the gas-phase protolysis BH2CH3 + H2 → BH3 + CH4 was studied in ωB97X-D3(BJ), where its B-H distance (new bond in the first product) equals 1.20 Å, its B-H Mayer bond order (new bond in the first product) equals 0.98, its Hirshfeld charge on the B in the first product equals 0.18 e, its H-C distance (new bond in the second product) equals 1.10 Å and its H-C Mayer bond order (new bond in the second product) equals 1.00.